Simulation summary

ruthenium aluminide (RuAl) (space group #221), Fe-on-Al substitution (FeAl), rich limits set by the pure elements or spontaneous vacancies, ignoring other compounds | PBEsol on r2SCAN geometries (remark: not checked against measurements) | Fe impurity formation energy in the Ru-rich limit, referenced to bulk Fe 0.11 eV | Fe impurity formation energy in the Al-rich limit, referenced to bulk Fe 1.37 eV
amorphous Hf0.5Zr0.5O2/amorphous SiO2 heterostructure, model's 5 O atoms bonded to one Hf, one Si and one Zr in the amorphous SiO2 in a stack | PBEsol on HSE06 geometries (remark: atoms' shifts narrowly missed their lab check; one small model of the interface; includes this model's interface dipole) | mean initial-state O 1s binding energy shift relative to the average in the amorphous Hf0.5Zr0.5O2 interior 0.22 eV | lowest value of the initial-state O 1s core-level shift (CLS) with the mean line inside the a-Hf0.5Zr0.5O2 layer taken as zero 0.08 eV | highest initial-state O 1s binding energy shift with respect to the average inside the a-Hf0.5Zr0.5O2 0.38 eV
I_Si in TiSi2(111) (C54 phase, Si termination, depth 4.4 Å), axes a < b < c | BEEF-vdW on rescaled rev-vdW-DF2 geometries (remark: the same calculation in rev-vdW-DF2 missed its lab check on pure metals; the clean surface is partly reconstructed) | I_Si defect formation energy with chemical potentials fixed by gas-phase HI minus ½ H2 for I and the elemental solid for Si 2.93 eV
gaseous InMe(NH3)⁻, doublet, in loosely held pieces, anion of: ammine(methyl)indium | ωB97X-D3(BJ) (remark: the ion is at best metastable) | Hirshfeld partial charge on indium -0.54 e | In Hirshfeld spin population 0.89